crystal	symmetry	case	method	remark	average electron effective mass [mₑ]	observed
HfPtS4	P2/m	+0.8% uniaxial strain along [001]	LDA	-	0.42	-
YScGaN3	Imm2	-	PBE	-	0.37	-
In4TeSeS2	-	ultrathin sheet	optB86b-vdW	-	0.20	-
ZnP2O6	Cc	+1% uniaxial strain parallel to [100]	PBEsol	-	0.52	-
MgLaLuO4	I4mm	at 3 GPa	PBEsol	-	0.53	-
Mo4SSe7	Cm	at 3 GPa	GFN1-xTB (tight binding)	doubtful	0.91	-
scandium gallium nitride Sc2GaN3	P-3m1	lattice parameters set to Sc2AlN3 values	WC	-	0.38	-
magnesium mercury sulfide MgHg4S5	I-4	-	r2SCAN	-	0.08	-
hafnium titanium oxide HfTiO4	P-42_1m	-	PBE	doubtful	3.44	-
indium scandium aluminum antimonide InSc4AlSb6	Cm	-	PBE	-	0.61	-
W3S4Se2	-	ultrathin sheet	WC	doubtful	0.33	-
MoWSSe3	P3m1	-1.5% uniaxial strain parallel to [0001]	GFN1-xTB (tight binding)	doubtful: it relaxed to a cell whose proportions differ from the given one's by over 8%	0.92	-
SnGeSe2	-	sheet, +1% biaxial strain in its plane	revTPSS	-	0.20	-
NaTaSe3	R3c	-	LDA	doubtful	0.45	-
SnGeSSe	R3m	-	r2SCAN	-	0.26	-
yttrium scandium indium nitride YSc2In2N5	Cm	-2% equibiaxial strain in (001)	PBE	-	0.44	-
Cs3Bi intermetallic	Fm-3m	lattice parameters set to Cs3Sb values	mBJ	-	0.21	-
ZnSiO3	R32	-	r2SCAN	-	0.34	-
In2TeSe	Cm	-	PBE+D3(BJ)	doubtful	0.13	-
CsZnAs3O6	R3	-	LDA	-	0.95	-
indium gallium aluminum phosphide In2GaAlP4	P-4m2	(001) in-plane biaxial strain of +1%, no out-of-plane cell relaxation	PBEsol	-	0.11	-
magnesium zirconium tin oxide Mg4ZrSnO8	P2/m	-	r2SCAN	-	0.48	-
HfF2I2	Cmmm	at 1.5 GPa	PBE+D3(BJ)	doubtful	1.11	-
indium gallium sulfide InGaS3	C2/m	-2% equibiaxial strain in (100)	PBE	-	0.14	-
GaAl2Sb3	Imm2	-	mBJ	-	0.20	-
hafnium zirconium sulfide Hf2ZrS6	P-3m1	-	PBE+D3(BJ)	-	0.60	-
ZrSi2O6	C222	lattice parameters set to GeSi2O6 values	r2SCAN	-	0.74	-
AlBN2	R3m	(0001) in-plane biaxial strain of +2%, no out-of-plane cell relaxation	PBEsol	-	0.42	-
rock-salt KI	-	-	LDA	-	0.30	electron mass 0.536 m_e (polaron mass, cyclotron resonance)
Hf2ZrTiO8	R3m	-	PBE	-	2.69	-
Cd2TeSe	Cm	+3% strain along [010], no Poisson relaxation	r2SCAN	-	0.09	-
sodium lanthanum zirconium oxide Na2La2Zr3O10	I4/mmm	-	r2SCAN+D3(BJ)	-	1.14	-